Simulation summary

* Ca3SeTe2 (space group Immm): r²SCAN frequency of the lowest Γ-point optical mode (negative values denote imaginary frequencies) 78.58 cm-1
* Rb3KTe2 (space group P-4m2): PET-MAD-S 1.6 (machine-learned potential) frequency of the lowest Γ-point optical mode (negative values denote imaginary frequencies) 46.29 cm-1
* In2GaBi3 (space group Cm): GGA-PBEsol frequency of the lowest Γ-point optical mode (negative values denote imaginary frequencies) 19.26 cm-1
* full-Heusler Co<sub>2</sub>ScSn, at 5 GPa: PET-OMat-S (machine-learned potential) frequency of the lowest Γ-point optical mode (negative values denote imaginary frequencies) 194.4 cm-1
* GePV (space group I4mm, No. 107): HSE frequency of the lowest Γ-point optical mode (negative values denote imaginary frequencies) 188.4 cm-1
* Mg<sub>4</sub>OTe<sub>3</sub> (space group P-43m, No. 215): HSE frequency of the lowest Γ-point optical mode (negative values denote imaginary frequencies) 57.96 cm-1
* GaAlB2Sb4 (space group Pmm2), +1% biaxial strain in the (001) plane: PET-OMat-S (machine-learned potential) frequency of the lowest Γ-point optical mode (negative values denote imaginary frequencies) 63.97 cm-1
* Cr<sub>5</sub>Te (space group Cmmm, No. 65), at 8 GPa: HSE frequency of the lowest Γ-point optical mode (negative values denote imaginary frequencies) 68.48 cm-1
* C15 Co<sub>2</sub>Ti (space group Fd-3m, No. 227): PET-MAD-S 1.6 (machine-learned potential) frequency of the lowest Γ-point optical mode (negative values denote imaginary frequencies) 46.26 cm-1
* Br<sub>4</sub>I<sub>2</sub>K<sub>2</sub>LiSc (space group I4/m, No. 87), (110) plane strained biaxially by +1.5%: r²SCAN frequency of the lowest Γ-point optical mode (negative values denote imaginary frequencies) 10.39 cm-1, one-third of the trace of the high-frequency dielectric tensor 3.421, long-wavelength refractive index n<sub>∞</sub> averaged over polarisation directions 1.849
* Al<sub>2</sub>Ti<sub>3</sub> (space group R-3m, No. 166): PET-OMat-S (machine-learned potential) frequency of the lowest Γ-point optical mode (negative values denote imaginary frequencies) 167.7 cm-1
* Cd4SSe3 (space group R3m): GGA-PBEsol frequency of the lowest Γ-point optical mode (negative values denote imaginary frequencies) 27.56 cm-1, average lattice thermal conductivity at 300 K 6.790 W m-1 K-1, phonon thermal conductivity κ<sub>ph</sub> in the plane normal to c at 300 K 6.823 W m-1 K-1, isotopically pure lattice thermal conductivity κ<sub>pure</sub> at 300 K, averaged over x, y and z 6.948 W m-1 K-1
* C<sub>2</sub>Hf<sub>3</sub>P (space group P-3m1, No. 164): r²SCAN frequency of the lowest Γ-point optical mode (negative values denote imaginary frequencies) 101.0 cm-1
* N<sub>5</sub>Nb<sub>4</sub> (space group I4/m, No. 87), +0.75% uniaxial strain parallel to [100]: r²SCAN frequency of the lowest Γ-point optical mode (negative values denote imaginary frequencies) 121.3 cm-1
* In<sub>3</sub>PS<sub>3</sub> (space group Cm, No. 8): PET-OMAD-S (machine-learned potential) frequency of the lowest Γ-point optical mode (negative values denote imaginary frequencies) 33.58 cm-1
* Na2Li2CaP2 (space group R-3m), -1.6% uniaxial strain along [1-100]: r²SCAN frequency of the lowest Γ-point optical mode (negative values denote imaginary frequencies) 132.5 cm-1, one-third of the trace of the high-frequency dielectric tensor 6.515, long-wavelength refractive index n<sub>∞</sub> averaged over polarisation directions 2.552
* ordered BaS<sub>0.8</sub>Se<sub>0.2</sub> (space group C2/m, No. 12): r²SCAN frequency of the lowest Γ-point optical mode (negative values denote imaginary frequencies) 59.86 cm-1
* AgCo<sub>3</sub>NbTa (space group R3m, No. 160), cell parameters taken from TaNbCo<sub>3</sub>Cu: r²SCAN frequency of the lowest Γ-point optical mode (negative values denote imaginary frequencies) -106.9 cm-1
* CaHfO<sub>3</sub> (space group R-3, No. 148): r²SCAN frequency of the lowest Γ-point optical mode (negative values denote imaginary frequencies) 124.1 cm-1, one-third of the trace of the high-frequency dielectric tensor 3.693, long-wavelength refractive index n<sub>∞</sub> averaged over polarisation directions 1.922, linear birefringence (e-ray index minus o-ray index) -0.106
* Al<sub>3</sub>CuGaInO<sub>8</sub> (space group R3m, No. 160), (0001) plane strained biaxially by -0.5%: HSE frequency of the lowest Γ-point optical mode (negative values denote imaginary frequencies) 110.0 cm-1
* InOSc<sub>3</sub> (space group Pm-3m, No. 221): PET-OMat-S (machine-learned potential) frequency of the lowest Γ-point optical mode (negative values denote imaginary frequencies) 145.4 cm-1
* AgRh<sub>2</sub>Zr (space group P4/mmm, No. 123): GGA-PBEsol frequency of the lowest Γ-point optical mode (negative values denote imaginary frequencies) 126.3 cm-1
* Cu<sub>4</sub>Mg<sub>2</sub>PtRh (space group I4/mmm, No. 139): r²SCAN frequency of the lowest Γ-point optical mode (negative values denote imaginary frequencies) 80.53 cm-1
* ordered GaTe<sub>0.25</sub>S<sub>0.75</sub> (space group P3m1, No. 156), -2.25% (0001) biaxial strain, out-of-plane dimension fixed: r2SCAN+D3(BJ) (remark: doubtful) frequency of the lowest Γ-point optical mode (negative values denote imaginary frequencies) 22.38 cm-1